Formula, System, Functional, Remark, Result
m-HfO2, "(H_i + O_i) complex, M_tot = 1 μ_B at q = 0, M_tot = 0 μ_B at q = -1", HSE, "one charge is never the lowest (negative U); the host also self-traps holes; such barriers missed their lab check, and real ones can be far lower", Marcus barrier height for hole trapping at the defect with charge -1 0.00 eV
isolated Ru_ad on Ir(111) with a 1/4 ML O adlayer, -, r2SCAN+rVV10, "a lower site may have been missed; the adatom is metastable, as it's lower once it enters or rearranges the surface; the added element's arrangement is assumed", "shortest distance to an O atom at the most stable adsorption site 1.79 Å; vertical distance above the outermost atom of the clean surface, at the minimum-energy site 0.89 Å; q_Bader at the most stable adsorption site 1.43 e; absolute Hirshfeld spin moment of the adatom at its most stable site 0.00 μB"